harmonic transition-state theory on r2SCAN+rVV10//rev-vdW-DF2 run on reaction Ru(C2H5)Cp(CO)2* + O* → Ru(C2H5)(CO)2* + cyclo[CH(O)CHCHCHCH]* on Ru(0001) precovered with 7.5 O per nm², in-plane cell area 1.59 nm² (remark: the same calculation in rev-vdW-DF2 missed its lab check on clean surfaces' barriers; an adsorbed state may be short-lived; the barrier may be far too high, as the path may not begin at the reactant's lowest pose; the barrier may be too low, as DFT didn't follow the whole path; DFT didn't follow the whole path; may be too fast, as any rise to the separated fragments isn't counted) finished: log10(kf/s⁻¹) at 200 °C, per site at unit coverages = -18.0, log10(kf/s⁻¹) at 300 °C, per site at unit coverages = -12.4, log10(kf/s⁻¹) at 400 °C, per site at unit coverages = -8.4